Simulation summary

According to r2SCAN, the point defect Al(Sn) (site 1 of 2) in rhombohedral NaLiSn2Br6 in R3, No. 146 (on 1 of 6 sublattice sites) has a lattice parameter along the a axis of 7.473 Å, a c-axis length of 20.43 Å, a ⟨dNN⟩ (dopant site, 6-fold coordination) of 2.986 Å and a ΔV/V (per-atom volumes) of 1.430 %. At the r2SCAN level, triclinic Ta3Nb5P8 in P1, No. 1 shows a lattice parameter along the a axis of 4.714 Å, a b-axis lattice constant of 6.185 Å and a c-axis length of 9.427 Å.